Relaxed structures from a DFT study of H on N's site at the threading edge (a-type) dislocation in AlN (P63mc)

They can include metastable forms and reference structures, such as a clean host or a free molecule. Learned potentials proposed many of the starting structures, and made any amorphous part.

The defect in the dipole's cell (Al340HN339, charge -2), relaxed in r2SCAN:
680
Lattice="26.4386 0 -0.0002 1.6211 26.9622 -0.0001 0 0 9.9566" pbc="T T T"
Al 20.06 21.629 0.039
N 8.973 9.05 1.826
N 22.156 16.285 1.843
N 19.26 16.405 1.848
N 23.373 19.059 1.832
N 24.374 21.905 1.849
N 18.938 0.143 1.903
N 22.212 0.13 1.9
N 15.612 0.329 1.904
N 25.543 0.291 1.895
N 2.421 0.465 1.896
N 12.289 0.543 1.903
N 5.725 0.623 1.9
N 9.002 0.669 1.903
N 20.583 2.795 1.898
N 23.819 2.827 1.898
N 17.345 2.863 1.902
N 0.668 2.962 1.897
N 14.045 3.041 1.904
N 3.985 3.135 1.899
N 7.341 3.324 1.904
N 10.691 3.277 1.906
N 19.02 5.492 1.896
N 22.193 5.47 1.894
N 25.381 5.531 1.896
N 15.822 5.599 1.902
N 2.176 5.673 1.901
N 12.546 5.812 1.911
N 5.477 5.893 1.909
N 8.967 6.247 1.935
N 20.658 8.174 1.885
N 23.718 8.19 1.885
N 17.615 8.251 1.886
N 26.768 8.296 1.886
N 14.621 8.419 1.885
N 3.326 8.488 1.883
N 11.739 8.697 1.864
N 6.194 8.776 1.858
N 19.199 10.93 1.874
N 22.18 10.886 1.873
N 25.16 10.964 1.877
N 1.667 11.145 1.88
N 16.253 11.09 1.878
N 13.353 11.33 1.876
N 4.572 11.389 1.875
N 7.475 11.617 1.862
N 10.469 11.593 1.863
N 20.697 13.6 1.856
N 23.644 13.629 1.863
N 17.772 13.758 1.868
N 26.566 13.811 1.873
N 3.039 14.039 1.877
N 14.871 13.995 1.876
N 5.972 14.234 1.874
N 11.955 14.209 1.874
N 8.967 14.292 1.873
N 25.042 16.458 1.855
N 1.509 16.7 1.874
N 16.383 16.665 1.865
N 4.459 16.879 1.878
N 13.454 16.86 1.876
N 7.457 16.97 1.879
N 10.469 16.965 1.879
N 18.069 19.304 1.868
N 26.31 19.346 1.866
N 2.872 19.519 1.878
N 15.054 19.507 1.878
N 5.911 19.629 1.883
N 12.023 19.626 1.883
N 8.969 19.667 1.884
N 20.009 21.849 1.896
N 16.84 22.085 1.888
N 27.548 22.102 1.88
N 4.26 22.239 1.886
N 13.69 22.248 1.891
N 7.408 22.32 1.889
N 10.55 22.325 1.891
N 22.215 24.348 1.906
N 18.776 24.579 1.903
N 25.631 24.583 1.89
N 2.503 24.77 1.89
N 15.458 24.798 1.898
N 5.761 24.912 1.894
N 12.208 24.943 1.897
N 8.988 24.981 1.896
Al 20.676 15.384 2.445
Al 24.924 18.233 2.449
Al 18.954 1.949 2.477
Al 22.198 1.937 2.475
Al 15.665 2.118 2.48
Al 25.488 2.078 2.477
Al 2.359 2.249 2.478
Al 12.338 2.339 2.482
Al 5.691 2.422 2.479
Al 9.01 2.478 2.48
Al 20.6 4.593 2.479
Al 23.795 4.625 2.479
Al 0.588 4.75 2.481
Al 17.401 4.66 2.481
Al 14.151 4.828 2.486
Al 3.867 4.918 2.484
Al 7.245 5.117 2.498
Al 10.823 5.053 2.515
Al 19.11 7.29 2.482
Al 22.19 7.268 2.481
Al 25.275 7.327 2.483
Al 16.056 7.394 2.486
Al 1.901 7.461 2.486
Al 13.057 7.582 2.491
Al 4.893 7.651 2.489
Al 7.699 7.946 2.497
Al 10.208 7.893 2.494
Al 17.68 10.05 2.479
Al 20.676 9.97 2.477
Al 23.689 9.985 2.478
Al 26.685 10.094 2.481
Al 14.728 10.222 2.481
Al 3.2 10.284 2.482
Al 6.099 10.543 2.48
Al 11.825 10.482 2.479
Al 8.966 10.747 2.478
Al 19.196 12.723 2.47
Al 22.174 12.675 2.469
Al 25.147 12.756 2.474
Al 1.645 12.944 2.478
Al 16.261 12.893 2.474
Al 13.355 13.126 2.478
Al 4.561 13.174 2.48
Al 10.446 13.346 2.482
Al 7.483 13.366 2.483
Al 23.63 15.414 2.459
Al 17.765 15.563 2.459
Al 26.553 15.607 2.472
Al 3.031 15.833 2.477
Al 14.873 15.799 2.475
Al 5.979 16.008 2.482
Al 11.942 15.988 2.481
Al 8.964 16.063 2.483
Al 21.925 18.067 2.461
Al 19.475 18.227 2.465
Al 1.42 18.495 2.47
Al 16.509 18.467 2.454
Al 13.516 18.649 2.475
Al 4.418 18.664 2.477
Al 10.491 18.747 2.48
Al 7.45 18.752 2.48
Al 23.127 20.726 2.539
Al 18.407 21.091 2.452
Al 26.045 21.122 2.462
Al 2.722 21.301 2.47
Al 15.236 21.291 2.471
Al 5.853 21.413 2.475
Al 12.107 21.412 2.477
Al 8.982 21.452 2.477
Al 20.393 23.538 2.455
Al 23.995 23.662 2.457
Al 17.071 23.854 2.467
Al 27.336 23.874 2.465
Al 4.163 24.021 2.471
Al 13.806 24.031 2.474
Al 7.389 24.108 2.475
Al 10.592 24.113 2.476
Al 22.184 26.185 2.468
Al 18.858 26.355 2.473
Al 25.533 26.366 2.469
Al 2.42 26.549 2.473
Al 15.535 26.582 2.477
Al 5.723 26.701 2.475
Al 12.246 26.737 2.477
Al 8.993 26.776 2.476
N 10.241 7.811 4.349
N 7.669 7.851 4.347
N 8.963 10.716 4.335
N 20.671 15.339 4.326
N 23.66 15.369 4.337
N 17.733 15.517 4.344
N 25.02 18.194 4.319
N 16.419 18.438 4.342
N 23.147 20.739 4.321
N 18.951 1.98 4.39
N 22.203 1.965 4.388
N 25.493 2.11 4.385
N 15.659 2.152 4.392
N 2.362 2.281 4.387
N 5.693 2.449 4.393
N 12.326 2.373 4.396
N 9.007 2.503 4.395
N 20.602 4.607 4.384
N 23.797 4.641 4.383
N 17.402 4.677 4.387
N 0.586 4.769 4.384
N 3.862 4.939 4.389
N 14.149 4.851 4.393
N 7.248 5.143 4.398
N 10.785 5.099 4.4
N 19.114 7.285 4.375
N 22.191 7.266 4.375
N 25.272 7.325 4.374
N 16.066 7.384 4.375
N 1.887 7.452 4.373
N 4.86 7.624 4.367
N 13.083 7.557 4.37
N 17.673 10.029 4.368
N 20.675 9.953 4.366
N 23.694 9.97 4.367
N 26.693 10.075 4.369
N 14.718 10.197 4.37
N 3.206 10.262 4.369
N 6.102 10.513 4.358
N 11.818 10.451 4.362
N 22.178 12.648 4.355
N 19.183 12.692 4.356
N 25.165 12.727 4.359
N 1.666 12.916 4.366
N 16.238 12.86 4.363
N 4.576 13.15 4.366
N 13.334 13.097 4.366
N 7.489 13.344 4.357
N 10.433 13.322 4.358
N 26.583 15.571 4.359
N 3.052 15.809 4.366
N 14.846 15.766 4.365
N 5.99 15.99 4.366
N 8.961 16.047 4.365
N 11.924 15.966 4.365
N 22.118 17.992 4.375
N 19.277 18.158 4.4
N 1.461 18.476 4.361
N 13.478 18.632 4.367
N 4.434 18.653 4.369
N 7.451 18.744 4.372
N 10.477 18.738 4.371
N 18.27 21.088 4.356
N 26.08 21.128 4.365
N 2.736 21.306 4.375
N 15.198 21.293 4.377
N 5.857 21.419 4.378
N 12.092 21.415 4.379
N 8.978 21.457 4.379
N 20.421 23.618 4.385
N 24.009 23.696 4.378
N 17.054 23.9 4.389
N 27.342 23.901 4.38
N 4.167 24.043 4.382
N 7.389 24.125 4.384
N 10.587 24.13 4.385
N 13.795 24.055 4.386
N 22.187 26.226 4.394
N 18.855 26.401 4.391
N 25.54 26.407 4.383
N 2.426 26.584 4.384
N 15.523 26.623 4.392
N 5.727 26.729 4.387
N 8.992 26.8 4.389
N 12.239 26.765 4.39
H 20.773 20.518 4.489
Al 12.557 5.818 4.948
Al 5.46 5.9 4.942
Al 8.968 6.299 4.868
Al 8.969 8.991 4.948
Al 22.151 16.255 4.938
Al 19.259 16.387 4.937
Al 23.489 19.053 4.913
Al 17.959 19.313 4.947
Al 24.375 21.898 4.933
Al 22.205 0.145 4.959
Al 18.93 0.156 4.963
Al 15.618 0.342 4.968
Al 25.537 0.316 4.962
Al 2.418 0.491 4.965
Al 5.726 0.642 4.965
Al 12.293 0.561 4.967
Al 9.005 0.684 4.965
Al 20.581 2.806 4.964
Al 23.817 2.844 4.963
Al 17.344 2.877 4.965
Al 0.664 2.985 4.964
Al 14.049 3.059 4.965
Al 3.981 3.158 4.963
Al 7.341 3.344 4.958
Al 10.693 3.302 4.959
Al 19.024 5.498 4.965
Al 22.192 5.478 4.964
Al 25.375 5.541 4.963
Al 15.833 5.606 4.963
Al 2.163 5.684 4.96
Al 17.619 8.245 4.968
Al 20.658 8.172 4.966
Al 23.716 8.188 4.966
Al 26.762 8.291 4.967
Al 14.628 8.406 4.97
Al 3.318 8.474 4.969
Al 6.197 8.739 4.961
Al 11.737 8.666 4.962
Al 19.194 10.922 4.965
Al 22.179 10.88 4.964
Al 25.163 10.953 4.966
Al 1.673 11.129 4.968
Al 16.246 11.076 4.967
Al 13.344 11.31 4.967
Al 4.582 11.367 4.968
Al 7.484 11.589 4.967
Al 10.457 11.565 4.966
Al 20.69 13.595 4.956
Al 23.647 13.616 4.959
Al 17.761 13.747 4.958
Al 26.576 13.791 4.963
Al 3.051 14.02 4.966
Al 14.861 13.977 4.964
Al 5.984 14.216 4.969
Al 11.944 14.191 4.968
Al 8.968 14.278 4.968
Al 25.048 16.439 4.953
Al 1.517 16.682 4.962
Al 16.382 16.654 4.956
Al 13.449 16.846 4.967
Al 4.467 16.866 4.969
Al 7.461 16.961 4.97
Al 10.468 16.955 4.97
Al 26.336 19.332 4.95
Al 2.88 19.512 4.966
Al 15.032 19.499 4.964
Al 5.914 19.625 4.97
Al 12.019 19.621 4.97
Al 8.97 19.664 4.971
Al 19.914 21.842 5.009
Al 16.834 22.097 4.971
Al 27.546 22.109 4.96
Al 4.258 22.247 4.967
Al 7.409 22.327 4.969
Al 10.554 22.33 4.97
Al 13.696 22.253 4.97
Al 22.18 24.36 4.957
Al 18.793 24.581 4.979
Al 25.614 24.608 4.958
Al 2.494 24.793 4.964
Al 15.471 24.814 4.968
Al 5.759 24.93 4.966
Al 8.992 24.994 4.967
Al 12.215 24.955 4.968
Al 20.758 19 5.123
N 11.739 8.698 6.842
N 6.194 8.775 6.837
N 8.973 9.05 6.804
N 7.475 11.616 6.84
N 10.469 11.593 6.841
N 20.696 13.59 6.835
N 23.652 13.61 6.839
N 17.769 13.75 6.844
N 22.17 16.212 6.799
N 19.263 16.359 6.806
N 25.058 16.443 6.839
N 16.383 16.667 6.85
N 23.543 19.017 6.768
N 17.942 19.324 6.82
N 26.369 19.346 6.844
N 19.9 21.919 6.815
N 24.402 21.907 6.827
N 18.937 0.146 6.881
N 22.211 0.129 6.878
N 15.609 0.336 6.883
N 25.543 0.292 6.874
N 2.422 0.466 6.874
N 12.287 0.546 6.881
N 5.725 0.623 6.878
N 9.001 0.67 6.881
N 20.583 2.796 6.876
N 23.819 2.827 6.876
N 17.345 2.864 6.88
N 0.668 2.962 6.876
N 14.044 3.043 6.883
N 3.985 3.135 6.878
N 7.341 3.324 6.882
N 10.69 3.278 6.884
N 19.02 5.492 6.874
N 22.193 5.47 6.872
N 25.381 5.53 6.874
N 15.822 5.599 6.881
N 2.176 5.672 6.879
N 12.545 5.813 6.889
N 5.477 5.892 6.888
N 8.968 6.247 6.914
N 17.614 8.249 6.864
N 20.658 8.172 6.863
N 23.718 8.187 6.863
N 26.769 8.293 6.865
N 14.621 8.419 6.864
N 3.327 8.487 6.861
N 19.198 10.925 6.852
N 22.181 10.88 6.851
N 25.162 10.957 6.854
N 1.669 11.142 6.858
N 16.253 11.088 6.856
N 13.353 11.329 6.854
N 4.573 11.388 6.853
N 26.571 13.802 6.85
N 3.041 14.037 6.856
N 14.871 13.993 6.854
N 5.973 14.233 6.853
N 11.955 14.208 6.852
N 8.968 14.291 6.852
N 1.519 16.698 6.852
N 4.464 16.879 6.856
N 13.45 16.86 6.854
N 7.458 16.97 6.857
N 10.468 16.964 6.857
N 2.895 19.522 6.854
N 15.011 19.511 6.854
N 5.917 19.63 6.86
N 12.009 19.628 6.861
N 8.967 19.668 6.862
N 16.811 22.096 6.862
N 27.559 22.105 6.857
N 4.264 22.241 6.864
N 7.408 22.321 6.867
N 10.546 22.327 6.868
N 13.679 22.252 6.867
N 22.212 24.345 6.884
N 18.762 24.605 6.889
N 25.631 24.584 6.87
N 2.504 24.772 6.869
N 15.453 24.804 6.876
N 5.761 24.913 6.872
N 12.205 24.946 6.875
N 8.988 24.982 6.874
N 20.791 19.009 6.983
Al 19.195 12.716 7.449
Al 22.175 12.666 7.448
Al 20.679 15.363 7.442
Al 23.654 15.38 7.448
Al 17.758 15.543 7.449
Al 22.185 17.946 7.393
Al 19.246 18.138 7.384
Al 18.366 21.093 7.443
Al 26.065 21.12 7.443
Al 2.729 21.302 7.448
Al 23.995 23.654 7.439
Al 17.063 23.859 7.449
Al 27.338 23.875 7.444
Al 4.164 24.023 7.45
Al 22.183 26.183 7.448
Al 25.532 26.365 7.449
Al 22.198 1.937 7.454
Al 18.954 1.95 7.456
Al 15.663 2.122 7.46
Al 25.488 2.078 7.455
Al 2.36 2.25 7.457
Al 12.337 2.34 7.46
Al 5.691 2.422 7.457
Al 9.009 2.478 7.459
Al 20.6 4.593 7.458
Al 23.795 4.624 7.457
Al 0.588 4.749 7.46
Al 17.401 4.661 7.46
Al 14.15 4.83 7.465
Al 3.867 4.917 7.462
Al 7.245 5.117 7.476
Al 10.822 5.054 7.494
Al 19.11 7.289 7.461
Al 22.19 7.267 7.459
Al 25.275 7.326 7.461
Al 16.055 7.394 7.465
Al 1.902 7.46 7.465
Al 13.056 7.582 7.469
Al 4.894 7.65 7.467
Al 7.699 7.946 7.476
Al 10.208 7.893 7.472
Al 17.679 10.048 7.458
Al 20.676 9.967 7.456
Al 23.69 9.982 7.457
Al 26.687 10.09 7.46
Al 14.727 10.221 7.46
Al 3.201 10.283 7.46
Al 6.099 10.542 7.458
Al 11.825 10.481 7.457
Al 8.966 10.747 7.456
Al 25.154 12.745 7.454
Al 1.65 12.939 7.456
Al 16.258 12.888 7.454
Al 13.354 13.125 7.456
Al 4.563 13.173 7.458
Al 10.446 13.346 7.461
Al 7.484 13.365 7.461
Al 26.569 15.593 7.45
Al 3.039 15.83 7.456
Al 14.869 15.796 7.452
Al 5.982 16.006 7.46
Al 11.94 15.986 7.46
Al 8.964 16.062 7.461
Al 25.022 18.218 7.458
Al 1.459 18.494 7.451
Al 16.441 18.476 7.461
Al 13.491 18.649 7.458
Al 4.431 18.664 7.457
Al 10.484 18.746 7.459
Al 7.452 18.751 7.459
Al 23.188 20.663 7.458
Al 15.22 21.295 7.452
Al 5.856 21.414 7.453
Al 12.1 21.413 7.455
Al 8.981 21.453 7.455
Al 20.374 23.541 7.467
Al 13.803 24.034 7.453
Al 7.389 24.109 7.453
Al 10.591 24.115 7.454
Al 18.854 26.368 7.463
Al 2.421 26.55 7.451
Al 15.533 26.586 7.456
Al 5.724 26.702 7.453
Al 12.245 26.739 7.455
Al 8.993 26.777 7.455
N 22.123 17.988 9.25
N 19.274 18.137 9.245
Al 20.776 19.312 9.167
N 23.154 20.717 9.234
N 4.86 7.624 9.345
N 13.084 7.557 9.348
N 10.241 7.811 9.327
N 7.668 7.851 9.326
N 17.674 10.03 9.346
N 20.675 9.954 9.344
N 23.693 9.97 9.345
N 26.691 10.077 9.348
N 14.719 10.198 9.348
N 3.206 10.262 9.348
N 6.102 10.513 9.336
N 11.818 10.451 9.34
N 8.963 10.716 9.313
N 22.177 12.649 9.333
N 19.185 12.694 9.334
N 25.161 12.731 9.34
N 1.664 12.917 9.345
N 16.242 12.863 9.343
N 4.576 13.15 9.344
N 13.335 13.097 9.345
N 7.489 13.344 9.336
N 10.433 13.323 9.336
N 20.673 15.346 9.317
N 23.645 15.379 9.326
N 17.748 15.523 9.332
N 26.58 15.571 9.336
N 3.05 15.809 9.345
N 14.849 15.766 9.341
N 5.989 15.99 9.344
N 8.961 16.047 9.344
N 11.926 15.967 9.344
N 24.998 18.202 9.339
N 1.455 18.476 9.344
N 4.432 18.653 9.35
N 18.249 21.084 9.341
N 26.079 21.129 9.346
N 18.951 1.977 9.369
N 22.203 1.964 9.366
N 15.66 2.148 9.372
N 25.492 2.109 9.363
N 2.362 2.281 9.365
N 5.693 2.449 9.372
N 12.326 2.373 9.375
N 9.007 2.504 9.374
N 20.602 4.606 9.363
N 23.797 4.641 9.362
N 17.402 4.676 9.366
N 0.586 4.769 9.362
N 3.861 4.94 9.368
N 14.15 4.85 9.372
N 7.248 5.143 9.376
N 10.785 5.098 9.378
N 19.115 7.285 9.353
N 22.191 7.266 9.353
N 25.272 7.325 9.353
N 16.067 7.384 9.354
N 1.887 7.452 9.351
N 16.439 18.444 9.353
N 13.484 18.634 9.35
N 7.451 18.744 9.351
N 10.479 18.738 9.351
N 2.735 21.306 9.354
N 15.189 21.296 9.357
N 5.857 21.418 9.356
N 12.09 21.415 9.358
N 8.977 21.457 9.358
N 20.437 23.578 9.385
N 24.007 23.688 9.358
N 17.051 23.896 9.368
N 27.342 23.901 9.358
N 4.166 24.043 9.361
N 7.389 24.125 9.362
N 10.586 24.13 9.363
N 13.793 24.056 9.365
N 22.188 26.222 9.372
N 18.858 26.386 9.378
N 25.539 26.404 9.362
N 2.425 26.584 9.362
N 15.523 26.622 9.371
N 5.726 26.729 9.365
N 8.992 26.8 9.367
N 12.238 26.765 9.369
Al 8.968 6.299 9.846
Al 18.93 0.15 9.941
Al 22.204 0.143 9.936
Al 15.621 0.334 9.946
Al 25.536 0.315 9.94
Al 2.418 0.49 9.943
Al 5.726 0.642 9.943
Al 12.294 0.56 9.945
Al 9.005 0.684 9.943
Al 20.58 2.804 9.943
Al 23.816 2.843 9.941
Al 17.345 2.875 9.944
Al 0.663 2.985 9.942
Al 14.05 3.057 9.944
Al 3.981 3.158 9.941
Al 7.341 3.344 9.936
Al 10.693 3.302 9.938
Al 19.024 5.497 9.943
Al 22.192 5.478 9.943
Al 25.375 5.541 9.941
Al 15.833 5.605 9.941
Al 2.162 5.684 9.938
Al 12.558 5.817 9.926
Al 5.46 5.9 9.921
Al 17.619 8.245 9.946
Al 20.658 8.173 9.945
Al 23.715 8.189 9.945
Al 26.762 8.292 9.946
Al 14.629 8.406 9.948
Al 3.317 8.474 9.947
Al 6.197 8.739 9.939
Al 11.737 8.666 9.94
Al 8.969 8.991 9.926
Al 19.194 10.924 9.943
Al 22.178 10.882 9.943
Al 25.161 10.956 9.945
Al 1.673 11.129 9.947
Al 16.248 11.078 9.945
Al 13.344 11.31 9.945
Al 4.581 11.367 9.946
Al 7.484 11.589 9.945
Al 10.457 11.566 9.945
Al 20.69 13.601 9.936
Al 23.641 13.624 9.941
Al 17.767 13.754 9.94
Al 26.574 13.793 9.943
Al 3.05 14.02 9.946
Al 14.863 13.978 9.943
Al 5.983 14.216 9.948
Al 11.945 14.191 9.947
Al 8.968 14.278 9.947
Al 22.134 16.298 9.935
Al 19.277 16.429 9.928
Al 25.043 16.438 9.935
Al 1.513 16.682 9.942
Al 16.388 16.653 9.935
Al 13.453 16.846 9.946
Al 4.466 16.865 9.948
Al 7.461 16.961 9.949
Al 10.47 16.954 9.949
Al 23.423 19.055 9.921
Al 18.039 19.304 9.937
Al 26.324 19.337 9.934
Al 2.876 19.512 9.947
Al 15.046 19.503 9.948
Al 5.913 19.625 9.949
Al 24.355 21.883 9.898
Al 16.837 22.092 9.947
Al 27.544 22.11 9.939
Al 4.257 22.247 9.945
Al 7.409 22.327 9.947
Al 10.554 22.33 9.948
Al 13.694 22.253 9.948
Al 22.174 24.349 9.93
Al 18.811 24.538 9.947
Al 25.612 24.602 9.934
Al 2.494 24.793 9.942
Al 15.473 24.811 9.945
Al 5.759 24.93 9.945
Al 8.992 24.994 9.946
Al 12.215 24.955 9.946
Al 12.024 19.622 9.95
Al 8.971 19.664 9.95
